Simulation summary

wurtzite GaN, silver interstitial, net spin 1 μB at charge +2 and 0 μB at charge +1; hybrid DFT (HSE06) (remark: such barriers missed their lab check, and real ones can be far lower); classical capture barrier from the configuration-coordinate curves (hole capture at charge +1) 0.03 eV; Marcus capture barrier (hole capture at charge +1) 0.03 eV